Simulation summary

crystal, system, functional, shortest bond from adsorbate Rh to surface Al [Å], shortest bond from adsorbate Rh to surface Rh [Å], shortest bond from adsorbate Cl to surface Rh [Å], Rh-Cl bond length within the adsorbate [Å]
RhCl on the Al/Rh-terminated (110) surface of RhAl at an initial I coverage of 4.9 atoms nm⁻², lateral cell area: 1.01 nm², rev-vdW-DF2, 2.35, 2.75, 2.48, 2.34